Task: estimate the r2SCAN result for Na$_{3}$Tl$_{3}$Ga$_{2}$N$_{6}$ (sodium thallium gallium nitride) (#174) (in the unit cell of Na$_{3}$In$_{3}$Ga$_{2}$N$_{6}$).
Answer: mean nearest-neighbour (NN) spacing 2.027 Å and average nearest-neighbor distance at the 4-coordinate Tl site 2.292 Å

Task: estimate the PBEsol result for AgSc$_{2}$CSn (#123) (in the unit cell of MgSc$_{2}$CSn).
Answer: mean nearest-neighbour (NN) spacing 2.399 Å and average nearest-neighbor distance at the 2-coordinate Ag site 2.175 Å

Task: estimate the r2SCAN result for NbMoGa6 (P4/mmm) (on the lattice of NbMoAl6).
Answer: mean nearest-neighbour (NN) spacing 2.694 Å and average nearest-neighbor distance at the 12-coordinate Ga site 2.793 Å

Task: estimate the r2SCAN result for Ba2Ru2O7 (Fd-3m) (on the lattice of Ca2Ru2O7).
Answer: mean nearest-neighbour (NN) spacing 1.990 Å and average nearest-neighbor distance at the 2-coordinate Ba site 2.204 Å

Task: estimate the r2SCAN result for the Sc-Ru-Zn compound ScRuZn$_{5}$ (#123) ((001) in-plane biaxial strain of +2.4%, no out-of-plane cell relaxation).
Answer: mean nearest-neighbour (NN) spacing 2.642 Å and distance from scandium to the closest atom in its first coordination shell 2.866 Å

Task: estimate the HSE06 result for ordered Rb$_{0.5}$K$_{0.5}$CO (#63) (uniaxial ε_[010] = +3%, ε$_{⊥}$ = 0).
Answer: mean nearest-neighbour (NN) spacing 1.779 Å, distance from oxygen to the closest atom in its first coordination shell 1.300 Å and distance from O to its farthest first-shell neighbor 1.303 Å

Task: estimate the HSE06+D3 result for LiYO2 (P4/nmm) (on the lattice of LiBiO2).
Answer: mean nearest-neighbour (NN) spacing 2.139 Å and average first-shell bond length around the Y site 2.043 Å

Q: What does r²SCAN+rVV10 give for ordered Sn$_{0.5}$Ge$_{0.5}$S$_{0.5}$Se$_{0.5}$ (#6) (strained +2.25% in shear between [100] and [001])?
A: The mean nearest-neighbour (NN) spacing is 2.565 Å, the distance from selenium to the closest atom in its first coordination shell is 2.557 Å and the distance from Se to its farthest first-shell neighbor is 3.471 Å.

Q: What does r2SCAN give for Ca$_{2}$Ni$_{4}$AgSb$_{3}$ (calcium nickel silver antimonide) (#115) (in the unit cell of Ca$_{2}$Pd$_{4}$AgSb$_{3}$)?
A: The mean nearest-neighbour (NN) spacing is 2.790 Å and the average first-shell bond length around the Ni site is 2.643 Å.

Q: What does PBEsol give for CdSn$_{3}$S$_{3}$Te (#160) (in the unit cell of CdZn$_{3}$S$_{3}$Te)?
A: The mean nearest-neighbour (NN) spacing is 2.558 Å and the average nearest-neighbor distance at the 4-coordinate Sn site is 2.701 Å.

Q: What does HSE06+D3 give for C14H14N4O6 (P-1) (+2.4% uniaxial strain along [010], other dimensions held)?
A: The mean nearest-neighbour (NN) spacing is 1.135 Å, the distance from oxygen to the closest atom in its first coordination shell is 1.239 Å and the distance from O to its farthest first-shell neighbor is 1.268 Å.

Q: What does r2SCAN give for HfZr2N (Cmc21) (-4.5% biaxial strain in the (010) plane, other dimensions held)?
A: The mean nearest-neighbour (NN) spacing is 2.194 Å, the distance from nitrogen to the closest atom in its first coordination shell is 2.146 Å and the distance from N to its farthest first-shell neighbor is 2.301 Å.

Task: estimate the PBEsol result for the Cr-Cu compound CrCu$_{4}$ (#87) (in the unit cell of CrIr$_{4}$).
Answer: mean nearest-neighbour (NN) spacing 2.646 Å and average nearest-neighbor distance at the 12-coordinate Cu site 2.674 Å

Q: What does PBEsol give for Pb$_{2}$VO$_{4}$ (lead vanadium oxide) (#139) (in the unit cell of Ba$_{2}$VO$_{4}$)?
A: The mean nearest-neighbour (NN) spacing is 2.178 Å and the average nearest-neighbor distance at the 9-coordinate Pb site is 2.748 Å.

Task: estimate the r2SCAN result for LaBiS (lanthanum bismuth sulfide) (#129) ((001) in-plane biaxial strain of -2.4%, no out-of-plane cell relaxation).
Answer: mean nearest-neighbour (NN) spacing 2.915 Å, distance from bismuth to the closest atom in its first coordination shell 2.966 Å and distance from Bi to its farthest first-shell neighbor 2.966 Å

Q: What does r2SCAN give for Al4PAs3 (Amm2) (on the lattice of Ga4PAs3)?
A: The mean nearest-neighbour (NN) spacing is 2.411 Å and the average nearest-neighbor distance at the 4-coordinate Al site is 2.430 Å.

Task: estimate the HSE06 result for Ca2SnO4 (Pbam) (+3% biaxial strain in the (010) plane, other dimensions held).
Answer: mean nearest-neighbour (NN) spacing 2.182 Å, distance from oxygen to the closest atom in its first coordination shell 2.030 Å and distance from O to its farthest first-shell neighbor 2.578 Å

Q: What does r2SCAN give for the Hf-Au compound Hf$_{5}$Au$_{3}$ (#123) (strained +4.5% in shear between [110] and [001])?
A: The mean nearest-neighbour (NN) spacing is 2.872 Å, the distance from hafnium to the closest atom in its first coordination shell is 2.860 Å and the distance from Hf to its farthest first-shell neighbor is 3.232 Å.

Q: What does r2SCAN give for InGaN2 (R3m) (+2.4% shear strain between [11-20] and [1-100])?
A: The mean nearest-neighbour (NN) spacing is 1.993 Å, the distance from gallium to the closest atom in its first coordination shell is 1.923 Å and the distance from Ga to its farthest first-shell neighbor is 2.044 Å.

Task: estimate the PBEsol result for Ir2AgRu4 (Imm2) (on the lattice of Ni2AgRu4).
Answer: mean nearest-neighbour (NN) spacing 2.606 Å and average nearest-neighbor distance at the 12-coordinate Ir site 2.644 Å

Q: What does r2SCAN give for Cd$_{2}$OTe (#122) ((100) in-plane biaxial strain of +1.5%, no out-of-plane cell relaxation)?
A: The mean nearest-neighbour (NN) spacing is 2.406 Å, the distance from cadmium to the closest atom in its first coordination shell is 2.251 Å and the distance from Cd to its farthest first-shell neighbor is 2.254 Å.

Task: estimate the HSE06 result for AuHg$_{2}$AlS$_{4}$ (gold mercury aluminum sulfide) (#121) (in the unit cell of AgHg$_{2}$AlS$_{4}$).
Answer: mean nearest-neighbour (NN) spacing 2.384 Å and average nearest-neighbor distance at the 4-coordinate Au site 2.558 Å

Task: estimate the r2SCAN result for the Sc-Ir-In compound Sc$_{5}$IrIn$_{4}$ (#123) ((001) in-plane biaxial strain of +1%, no out-of-plane cell relaxation).
Answer: mean nearest-neighbour (NN) spacing 3.036 Å, distance from indium to the closest atom in its first coordination shell 3.132 Å and distance from In to its farthest first-shell neighbor 3.244 Å

Task: estimate the r2SCAN result for ScZrBi (I4/mmm) (-4.5% biaxial strain in the (110) plane, other dimensions held).
Answer: mean nearest-neighbour (NN) spacing 2.864 Å, distance from bismuth to the closest atom in its first coordination shell 2.864 Å and distance from Bi to its farthest first-shell neighbor 3.056 Å

Q: What does HSE06 give for the Li-V-Pt-Hg compound LiVPtHg (#216) (in the unit cell of LiVPtZn)?
A: The mean nearest-neighbour (NN) spacing is 2.584 Å and the average nearest-neighbor distance at the 8-coordinate Hg site is 2.584 Å.

Q: What does r2SCAN give for Pb$_{3}$Te$_{2}$Br$_{2}$ (#12) ((001) in-plane biaxial strain of +1.5%, no out-of-plane cell relaxation)?
A: The mean nearest-neighbour (NN) spacing is 3.083 Å, the distance from lead to the closest atom in its first coordination shell is 3.058 Å and the distance from Pb to its farthest first-shell neighbor is 3.365 Å.

Q: What does r2SCAN give for CrV$_{2}$MoN$_{4}$ (chromium vanadium molybdenum nitride) (#164) ((0001) in-plane biaxial strain of +2%, no out-of-plane cell relaxation)?
A: The mean nearest-neighbour (NN) spacing is 2.088 Å, the distance from vanadium to the closest atom in its first coordination shell is 2.074 Å and the distance from V to its farthest first-shell neighbor is 2.076 Å.

Q: What does r²SCAN+D3(BJ) give for Na$_{2}$H$_{11}$PO$_{8}$ (#31) (uniaxial ε_[100] = +3%, ε$_{⊥}$ = 0)?
A: The mean nearest-neighbour (NN) spacing is 1.218 Å, the distance from hydrogen to the closest atom in its first coordination shell is 0.976 Å and the distance from H to its farthest first-shell neighbor is 1.412 Å.

Q: What does PBEsol give for LaFeO$_{3}$ (lanthanum iron oxide) (#167) (↑↑↓↓)?
A: The mean nearest-neighbour (NN) spacing is 2.035 Å.

Q: What does r2SCAN give for TaNO (#12) (strained +2.25% in shear between [100] and [010])?
A: The mean nearest-neighbour (NN) spacing is 1.946 Å, the distance from oxygen to the closest atom in its first coordination shell is 1.915 Å and the distance from O to its farthest first-shell neighbor is 1.982 Å.

Task: estimate the HSE06 result for La$_{3}$CuZrS$_{7}$ (lanthanum copper zirconium sulfide) (#173) ((10$\bar{1}$0) in-plane biaxial strain of +2.4%, no out-of-plane cell relaxation).
Answer: mean nearest-neighbour (NN) spacing 2.480 Å, distance from zirconium to the closest atom in its first coordination shell 2.397 Å and distance from Zr to its farthest first-shell neighbor 2.495 Å

Task: estimate the r²SCAN+rVV10 result for PdNb$_{2}$Te$_{6}$ (palladium niobium telluride) (#12) (uniaxial ε_[010] = -4.5%, ε$_{⊥}$ = 0).
Answer: mean nearest-neighbour (NN) spacing 2.712 Å, distance from palladium to the closest atom in its first coordination shell 2.626 Å and distance from Pd to its farthest first-shell neighbor 2.646 Å